We ran r²SCAN ΔSCF on r²SCAN+rVV10 geometries on a Si atom (bonded to 4 O) of intact adsorbed Si(OMe)4 on bare Cu(111) slab (surface coverage 1.14 nm⁻²) (remark: not checked against measurements; the hole is probably overscreened in this small cell) and found that its core-level Si 2p3/2 binding-energy shift (relative to Si bonded to 4 O in gaseous Si(OMe)4, after adding the adsorbate-free surface's work function) is 0.12 eV and its final-state (screening) part of the Si 2p3/2 shift (relative to Si bonded to 4 O in gaseous Si(OMe)4, after adding the adsorbate-free surface's work function) is -1.69 eV. We ran r²SCAN ΔSCF on r²SCAN+rVV10 geometries on a Si atom (bonded to 4 Br, and to 2 O of the surface) of intact adsorbed SiBr4 on hydroxylated (-111) surface of monoclinic HfO2 with 2.3 terminal and 2.3 bridging OH groups per nm² (surface coverage 0.76 nm⁻²) (remark: not checked against measurements; partly dissociated, with a bond stretched by over 18%; at best metastable, as a reacted form is lower) and found that its Si 2p3/2 CLS relative to Si coordinated to 4 Br in an isolated SiBr4 molecule is -1.82 eV, its initial-state part of BE(Si 2p3/2) − BE(2p3/2 of Si bonded to 4 Br in SiBr4 gas) is -0.67 eV and its Si 2p3/2 final-state shift (screening part only) vs. Si bonded to 4 Br in SiBr4(g) is -1.15 eV. When a Si atom (bonded to 3 H, and to Co and Si of the surface) of intact adsorbed SiH3 on uncovered (111) face of CoSi2 with a terminal silicon–cobalt–silicon trilayer (surface coverage 0.91 nm⁻²) is calculated with PBEsol ΔSCF on r²SCAN+rVV10 geometries (remark: not checked against measurements), the XPS chemical shift of Si 2p3/2 vs. Si bonded to 4 H in SiH4(g) (adsorbate-free surface work function added) is -1.95 eV. When a Si atom (in SiH3; bonded to 3 H, and to O of the surface) of the adsorbed product of the step O-H* + SiH3(NiPr2) → O-SiH3* + HNiPr2 on hydroxyl-covered hexagonal La2O3(0001) bearing 10.0 OH groups per square nanometer (surface coverage 0.83 nm⁻²) is calculated with HSE06 ΔSCF on r²SCAN+rVV10 geometries (remark: not checked against measurements; one of several forms of this termination; the surface is metastable, as it has a lower form; the product may have lower forms; a little less sure, as it converged slowly), the Si 2p3/2 photoelectron binding-energy shift ΔEb, taking Si bonded to 3 H and N in gaseous SiH3(NiPr2) as zero is -1.26 eV. When a Si atom (bonded to H and 3 Cl) of intact adsorbed SiHCl3 on bare Rh(111) slab (surface coverage 1.01 nm⁻²) is calculated with r²SCAN ΔSCF on r²SCAN+rVV10 geometries (remark: not checked against measurements; at best metastable, as a reacted form is lower), the ΔBE(Si 2p3/2) vs. Si bonded to H and 3 Cl in SiHCl3(g) (adsorbate-free surface work function added) is -1.30 eV, the initial-state part of the Si 2p3/2 shift (relative to Si bonded to H and 3 Cl in gaseous SiHCl3, after adding the adsorbate-free surface's work function) is 1.25 eV and the final-state (screening) part of the Si 2p3/2 shift (relative to Si bonded to H and 3 Cl in gaseous SiHCl3, after adding the adsorbate-free surface's work function) is -2.55 eV. We ran r²SCAN ΔSCF on r²SCAN+rVV10 geometries on a Si atom (bonded to 3 H and N) of intact adsorbed SiH3(NiPr2) on pristine β-Si3N4(0001) (surface coverage 0.67 nm⁻²) (remark: not checked against measurements; the surface is metastable, as it has a lower form; at best metastable, as a reacted form is lower) and found that its Si 2p3/2 photoelectron binding-energy shift ΔEb, taking Si bonded to 3 H and N in gaseous SiH3(NiPr2) as zero is 1.21 eV, its initial-state term of the Si 2p3/2 core-level shift versus Si with 3 H and N neighbours in SiH3(NiPr2) vapour is 2.69 eV and its screening contribution to the Si 2p3/2 CLS relative to gas-phase SiH3(NiPr2) (Si bonded to 3 H and N) is -1.48 eV. We ran PBEsol ΔSCF on r²SCAN+rVV10 geometries on a Si atom (bonded to C and 3 Cl, and to O of the surface) of intact adsorbed Si(nPr)Cl3 on hydroxylated anatase TiO2(001), with 4.7 terminal OH per nm² (coverage 0.78 per nm²) (remark: not checked against measurements; the real surface's full reconstruction is left out) and found that its core-level Si 2p3/2 binding-energy shift (relative to Si bonded to C and 3 Cl in gaseous Si(nPr)Cl3) is -1.12 eV. We ran r²SCAN ΔSCF on r²SCAN+rVV10 geometries on a Si atom (bonded to 4 Cl, and to 2 O of the surface) of intact adsorbed SiCl4 on ZrO2(-111) (monoclinic, hydroxylated, bridging OH at 4.5 nm⁻²) (surface coverage 0.75 nm⁻²) (remark: not checked against measurements; partly dissociated, with a bond stretched by over 18%; a bond of the surface opens) and found that its Si 2p3/2 CLS relative to Si coordinated to 4 Cl in an isolated SiCl4 molecule is -2.44 eV, its initial-state part of BE(Si 2p3/2) − BE(2p3/2 of Si bonded to 4 Cl in SiCl4 gas) is -1.02 eV and its Si 2p3/2 final-state shift (screening part only) vs. Si bonded to 4 Cl in SiCl4(g) is -1.42 eV. When a Si atom (in Cl3Si; bonded to 3 Cl, and to 2 N of the surface) of the adsorbed product of the step N-H* + SiCl4 → N-SiCl3* + HCl on (NH2 + H)/AlN(10-10) (one Al-NH2 bond per top Al, one N-H bond per top N) (surface coverage 1.08 nm⁻²) is calculated with HSE06 ΔSCF on r²SCAN+rVV10 geometries (remark: not checked against measurements; the product may have lower forms), the Si 2p3/2 CLS relative to Si coordinated to 4 Cl in an isolated SiCl4 molecule is -3.82 eV. When a Si atom (in SiH2; bonded to 2 H, and to 3 Ta of the surface) of the adsorbed product of the step SiH2Cl* → SiH2* + Cl* (earlier: SiH2Cl2 dissociates at its bond to Cl) on bare Ta(110) slab (surface coverage 0.81 nm⁻²) is calculated with r²SCAN ΔSCF on r²SCAN+rVV10 geometries (remark: not checked against measurements; the product may have lower forms), the Si 2p3/2 CLS (reference: Si bonded to 2 H and 2 Cl in SiH2Cl2 gas, adsorbate-free surface WF added) is -5.14 eV, the Si 2p3/2 core-level shift excluding final-state screening (vs. Si coordinated to 2 H and 2 Cl in SiH2Cl2 gas, adsorbate-free substrate work function added) is -1.46 eV and the final-state (screening) part of the Si 2p3/2 shift (relative to Si bonded to 2 H and 2 Cl in gaseous SiH2Cl2, after adding the adsorbate-free surface's work function) is -3.68 eV. We ran r²SCAN ΔSCF on r²SCAN+rVV10 geometries on a Si atom (bonded to 4 W of the surface) of reacted SiI4 (split into Si (on W) and 4 × I (on W)) on bare W(110) (coverage 0.88 per nm²) (remark: not checked against measurements; other products may be lower) and found that its XPS chemical shift of Si 2p3/2 vs. Si bonded to 4 I in SiI4(g) (adsorbate-free surface work function added) is -5.88 eV, its initial-state Si 2p3/2 binding energy shift (vs. Si bound to 4 I in gaseous SiI4, work function of the adsorbate-free surface added) is -3.13 eV and its final-state (FS) term of the Si 2p3/2 CLS (ref. Si bound to 4 I in SiI4 gas, adsorbate-free surface WF added) is -2.75 eV. We ran r²SCAN ΔSCF on r²SCAN+rVV10 geometries on a Si atom (in a molecule with no bond to the surface; bonded to N and 3 C) of intact adsorbed SiMe3(NEt2) on Ru(0001) surface with a monolayer of hydrogen adsorbed at fcc hollow sites (surface coverage 0.99 nm⁻²) (remark: not checked against measurements; at best metastable, as a reacted form is lower; the hole is probably overscreened in this small cell) and found that its core-level Si 2p3/2 binding-energy shift (relative to Si bonded to N and 3 C in gaseous SiMe3(NEt2), after adding the adsorbate-free surface's work function) is -0.66 eV and its final-state (screening) part of the Si 2p3/2 shift (relative to Si bonded to N and 3 C in gaseous SiMe3(NEt2), after adding the adsorbate-free surface's work function) is -1.21 eV.